1. SnGe4 (space group Imma), Sb substituting for Sn, 1 in 6: PBEsol N(E) within ~0.4 eV of EF 0.203 states/eV per atom
2. Co7PdMn4Ga4 (space group Amm2), middle impurity pair: r²SCAN N(E) within ~0.4 eV of EF 0.624 states/eV per atom, DOS spin polarization near EF 9.84 %, total spin magnetic moment of the cell 36.82 μ_B, maximum site-projected spin moment 3.269 μ_B
3. La7YCo3 (space group P3), O_i^{0} center, 33-atom host supercell, chemical potentials taken from the elemental phases: mBEEF (remark: doubtful: it includes the strain energy of another functional's geometry) formation enthalpy -5.84 eV
4. Hf2Ti5N7 (space group R-3m), P_N center (site 4 of 4), 14.3% P doping: PBEsol N(E) within ~0.4 eV of EF 0.423 states/eV per atom
5. La3Rh2 (space group R-3): LDA N(E) within ~0.4 eV of EF 0.841 states/eV per atom
6. NbRu3Ge2 (space group P4/mmm), neutral Ge vacancy, 24-atom cell, from the pure elements: HSE06 (remark: doubtful: it includes the strain energy of another functional's geometry) formation enthalpy 1.71 eV
7. In2Al4P5As (space group P3m1), neutral As-on-P antisite (site 4 of 5), 48-atom cell: HSE06 calculated maximum gap around the Fermi energy 2.087 eV, calculated E_LUMO − E_HOMO 2.087 eV
8. SrPb3Ti4O12 (space group Amm2), Sb substituting for Pb (site 1 of 3), 1 in 6: HSE06 calculated E_LUMO − E_HOMO 0.000 eV
9. Ni5Al (space group Pmmn), (001) face, 9.9 Å thick film: MEAM (force field) specific surface energy 2.13 J m-2
10. Ni3Sn-type Ti3In: WC N(E) within ~0.4 eV of EF 1.298 states/eV per atom
11. Cd4SSe3 (space group C2/m): LDA N(E) within ~0.2 eV of EF 0.291 states/eV per atom
12. Hf2TaS3Se3, V substituting for Ta in a sheet, 25% V: vdW-DF-C09 N(E) within ~0.4 eV of EF 0.367 states/eV per atom, DOS spin polarization near EF 16.20 %, total spin magnetic moment of the cell 2.143 μ_B, maximum site-projected spin moment 1.877 μ_B
13. V5Au (space group Cmmm): r²SCAN lattice parameter a 4.411 Å, length of lattice vector b 12.26 Å, unit cell dimension c 3.067 Å
14. Sr3V2O8 (space group R-3m), Rh substituting for Sr (10-fold site), 1 in 6: HSE06 lattice parameter a 5.646 Å, unit cell dimension c 19.45 Å, average bond length at the dopant site (10 nearest neighbors) 2.678 Å, atomic volume change ΔΩ/Ω0 -2.466 %
15. Ag3Cu4 (space group I4/mmm), Pt_Ag center (12-fold site), 1-in-15 replacement: PBEsol energy of substitution -0.05 eV
16. Pd2NiGe4 (space group R-3m), (11-20) face, 5.8 Å thick film: HSE06 calculated bandgap energy 0.00 eV